Within HSE06 hybrid DFT, orthorhombic MnNi5(100) surface (space group Cmmm) (5.2 Å slab) is found to have a net spin moment of 1.4 μB/atom.
Within DFT-LDA, tetragonal Ti3Cu2(110) surface (space group I4/mmm) (6.5 Å slab) (remark: doubtful: it includes the strain energy of another functional's geometry) is found to have a surface energy σ of 2.0 J/m².
Within DFT (PBEsol), cubic AuIn2(311) surface (space group Fm-3m) (9.9 Å slab) is found to have a surface energy σ of 0.9 J/m².
Within HSE06 hybrid DFT, Al on the In site in rock-salt indium monophosphide (site fraction 1/16) is found to have a density of states N(E) averaged over approximately EF ± 0.4 eV of 0.399 states/eV per atom.
As measured, Sc2S3 (Fddd) has a band gap of 2.8 eV. orthorhombic discandium trisulfide (space group Fddd) was studied in HSEsol, where its calculated band gap Eg equals 1.9 eV.
Within DFT (PBEsol), cubic MgTiIrGa(110) surface (space group F-43m) (10.9 Å slab) is found to have a calculated band gap Eg of 0.0 eV.
Within HSE06 hybrid DFT, rhombohedral VMoF6(10-10) surface (space group R-3) (7.4 Å slab) is found to have a conduction band minimum below the vacuum level of 5.9 eV.
Pt on the Ni site in tetragonal HfNi2Si2 (space group I4/mmm) (site fraction 1/10) was studied in r2SCAN meta-GGA, where its density of states N(E) averaged over approximately EF ± 0.4 eV equals 0.513 states/eV per atom.
Experimentally, bulk GeO2 (rutile, P42/mnm) has an optical gap of 5.35 eV (direct-allowed transition). Within AM05, monoclinic germanium(IV) oxide(001) surface (space group C2/m) (6.0 Å slab) is found to have a calculated lowest direct bandgap of 2.917 eV.
monoclinic Ta3Mo3C5N (space group P2) was studied in DFT (PBEsol), where its enthalpy of formation equals -0.4 eV atom⁻¹.
monoclinic Cu2HgSiTeS3 (space group Cm) was studied in DFT (PBEsol), where its formation energy referenced to the I-42m phases of Cu2HgSiTe4 and Cu2HgSiS4 equals 29.50 meV/atom.
Within optB88-vdW, the (11-20) surface of PtAuAg2 (space group R-3m) (4.2 Å film) is found to have an electron work function of 4.7 eV.
Within MVS, tetragonal HfTiNbPd(110) surface (space group P4mm) (11.5 Å slab) is found to have a density of states N(E) averaged over approximately EF ± 0.2 eV of 1.109 states/eV per atom.
Within PBEsol+SOC, tetragonal MnPd4(001) surface (space group I4/m) (5.9 Å slab) (remark: not the ground state) is found to have an electron work function of 4.9 eV.
Within r2SCAN meta-GGA, a neutral Ni monovacancy in tetragonal PdNi2Si2 (space group P4/mbm) (30-atom simulation cell) is found to have a density of states N(E) averaged over approximately EF ± 0.4 eV of 0.181 states/eV per atom.
ullmannite-type IrBiSe(001) surface (6.3 Å slab) was studied in DFT (PBEsol), where its conduction band minimum below the vacuum level equals 4.3 eV.
monoclinic MgSn5Te6(010) surface (space group C2/m) (13.2 Å slab) was studied in rVV10, where its calculated band gap Eg equals 0.5 eV.
Within HSE06 hybrid DFT, a neutral Si monovacancy in cubic PtGaSi (space group F-43m) (48-atom simulation cell) (remark: doubtful) is found to have a density of states N(E) averaged over approximately EF ± 0.4 eV of 0.328 states/eV per atom.
The (100) surface of RaAg2SiSe4 (space group I222) (10.3 Å film) was studied in r2SCAN meta-GGA (remark: doubtful: the cells may differ in a second way, such as a distortion that only some of them made, so their differences needn't come from the stated change), where its VBM depth below vacuum equals 4.9 eV.
Within DFT-LDA, tetragonal TaW4 (space group I4/m) is found to have a density of states N(E) averaged over approximately EF ± 0.2 eV of 0.375 states/eV per atom.
Zn on the Mg site in orthorhombic magnesium selenate (space group Pnma) (site fraction 1/8) was studied in HSE06 hybrid DFT, where its a-axis lattice constant equals 9.029 Å, its lattice constant b equals 6.787 Å, its lattice parameter c equals 4.951 Å, its ⟨d⟩ from the doped site to its 6 NNs equals 2.146 Å and its per-atom volume change ΔV/V0 equals 0.224 %.
Within HSE12, rhombohedral CoSnF6(10-10) surface (space group R-3) (4.5 Å slab) is found to have a net spin moment of 0.4 μB/atom.
Neutral antisite Pd on the Rh sublattice in trigonal Rh2Pd7 (space group P-31m) (supercell of 27 atoms, under palladium-rich conditions) was studied in DFT (PBEsol), where its E_form equals 0.1 eV.
Within r2SCAN meta-GGA, Tl on the Al site in tetragonal Ca2Ni3AlSi4 (space group P-4m2) (site fraction 1/4) is found to have an a-axis lattice constant of 3.975 Å, a lattice parameter c of 10.01 Å, a ⟨d⟩ from the doped site to its 8 NNs of 2.755 Å and a per-atom volume change ΔV/V0 of 1.543 %.
Within optB88-vdW, Ca2Pd2Zn (space group C2/m) is found to have a density of states N(E) averaged over approximately EF ± 0.4 eV of 0.397 states/eV per atom.
Within r2SCAN meta-GGA, monoclinic MgIrO4(001) surface (space group P21/c) (10.0 Å slab) is found to have a surface energy σ of 1.4 J/m².
In on the Ge site in monoclinic zirconium orthogermanate (space group C2/c) (site fraction 1/4) was studied in DD-r2SCANH, where its calculated energy separation between the highest filled and lowest empty states equals 0.000 eV, its net spin magnetization integrated over the cell equals 1 μB and its maximum site-projected spin moment equals 0.177 μB.
trigonal manganese(II) antimonate(11-20) surface (space group P-31m) (7.8 Å slab) was studied in r2SCAN meta-GGA, where its VBM depth below vacuum equals 6.1 eV.
Within RS-DDH, Au on the Y site (site 4 of 4) in rhombohedral Ba3Y4O9 (space group R3) (6.25% Au substitution) is found to have a calculated energy separation between the highest filled and lowest empty states of 3.172 eV, a net spin magnetization integrated over the cell of 2 μB and a maximum site-projected spin moment of 0.922 μB.
The (010) surface of SrNiF4 (space group Cmc21) (21.5 Å film) was studied in r2SCAN+rVV10 (remark: not the ground state), where its VBM depth below vacuum equals 6.1 eV.
tetragonal AgAu3In8 (space group P422) was studied in DFT-LDA, where its volume per atom equals 21 Å3/atom.
rhombohedral ordered Ga1.5Al0.5NP (space group R3m) was studied in DFT (PBEsol), where its volume per atom equals 15 Å3/atom.